DFT results

transition-state theory on optB88-vdW//r2SCAN+rVV10 run on a-HfO₂ with a surface OH coverage of 6.7 per nm², trimethylgallium adsorbed on a full inhibitor layer of (dimethylamino)trimethylsilane (bound by SiMe3(NMe2) + H* → SiC3H9* + C2H7N; 2.5 per nm²), 1.19 nm² surface unit cell (remark: not checked against measurements; one patch of a glass that a learned potential made; with estimated vibrations) finished: log10(k_des/s⁻¹) for molecular desorption at 150 °C = 12.5
transition-state theory on optB88-vdW//r2SCAN+rVV10 run on a-SiO₂ with a surface OH coverage of 4.1 per nm², reaction [C8H17O3P]H* + HfCl4 → [C8H17O3P]HfCl3* + HCl at a full inhibitor layer of octylphosphonic acid (bound by OctPO3H2 + OH* → PC8H18O3* + H2O; 4.1 per nm²), 10 Pa gas pressure, 1.45 nm² cell (remark: not checked against measurements; a higher saddle may lie on the way; from a constrained structure, not a true saddle; one patch of a glass that a learned potential made; the slab has a lower form; the top may be a constrained point on the way into the layer; with estimated vibrations) finished: Arrhenius parameter Ea for the rate constant from the adsorbed state at 250 °C = 0.56 eV, log k (base 10, k in s⁻¹) for the surface reaction from the adsorbed state at 250 °C = 6.7, base-10 logarithm of the reactive sticking coefficient, 250 °C = -4.8
r2SCAN+rVV10 run on clean ruthenium (0001) surface, reaction MoO2(acac)2 → C10H13MoO6* + H* (by C-H scission; MoO2(acac)2 = bis(acetylacetonato)dioxomolybdenum), 1.57 nm² surface unit cell (remark: this method missed its lab check on barriers; a bond of the adsorbed molecule is much longer than in the gas; a structure isn't fully relaxed) finished: activation barrier relative to the adsorbed state = 0.17 eV
rev-vdW-DF2//r2SCAN+rVV10 run on clean tungsten (110) surface, reaction Hf(NMe2)4 → C8H23HfN4* + H* (by C-H scission; Hf(NMe2)4 = tetrakis(dimethylamido)hafnium) at a full inhibitor layer of pinacolborane (bound by HBpin → BC6H12O2* + ½ H2; 2.7 per nm²), less one molecule per cell,, 1.48 nm² surface unit cell (remark: not checked against measurements; other bonds change too) finished: final-state energy with products adsorbed, relative to reactants at infinite separation = -1.56 eV
optB88-vdW//r2SCAN+rVV10 run on bare TiN(100) surface, reaction [C6H5N]H* + AlH3(NMe3) → [C6H5N]AlH2(NMe3)* + H2 (AlH3(NMe3) = trihydrido(trimethylamine)aluminium) at a full inhibitor layer of aniline (bound by aniline → C6H6N* + ½ H2; 4.5 per nm²), 1.78 nm² surface unit cell (remark: not checked against measurements) finished: transition-state energy referenced to the reactants at infinite separation = 1.87 eV, final-state energy with products adsorbed, relative to reactants at infinite separation = 0.90 eV, reaction energy including product desorption, relative to the separated reactants = 0.66 eV
transition-state theory on r2SCAN+rVV10 run on clean copper (100) surface, reaction Ru(EtCp)2 → C14H17Ru* + H* (by C-H scission; Ru(EtCp)2 = bis(ethylcyclopentadienyl)ruthenium) at a full inhibitor layer of (dimethylamino)trimethylsilane (bound by SiMe3(NMe2) → SiC5H14N* + ½ H2; 2.0 per nm²), 10 Pa gas pressure, 1.01 nm² cell (remark: not checked against measurements; crowded by its periodic images; with estimated vibrations) finished: Arrhenius parameter Ea for the rate constant from the adsorbed state at 250 °C = 1.76 eV, log10 of the pre-exponential factor for the reaction from the adsorbed state in s⁻¹ at 250 °C = 13.7, log k (base 10, k in s⁻¹) for the surface reaction from the adsorbed state at 250 °C = -3.3
optB88-vdW//r2SCAN+rVV10 run on a-Al₂O₃ with a surface OH coverage of 7.2 per nm², reaction O-H* + MoO2Cl2 → O-MoO2Cl* + HCl at a full inhibitor layer of octylphosphonic acid (bound by OctPO3H2 → OctPO3H2*; 4.5 per nm²), 1.11 nm² surface unit cell (remark: not checked against measurements; an unconfirmed saddle; one patch of a glass that a learned potential made; the reference layer relaxed to a lower form; the slab has a lower form) finished: transition-state energy referenced to the reactants at infinite separation = 1.78 eV, activation barrier relative to the adsorbed state = 2.29 eV
transition-state theory on optB88-vdW//r2SCAN+rVV10 run on Cl- and NH-capped β-Si₃N₄(0001) (6.0 and 6.0 sites/nm², respectively), reaction N-H* + RuO4 → N-RuO3(OH)*, 10 Pa gas pressure, 1.50 nm² cell (remark: r2SCAN+rVV10 missed its lab check on sticking probabilities; with estimated vibrations) finished: log k (base 10, k in s⁻¹) for the surface reaction from the adsorbed state at 250 °C = -17.1